{"compound": "MgNiCu", "space_group": "No. 63", "method": "r2SCAN, from the Fermi surface", "direction-averaged plasma frequency [eV]": 5.49}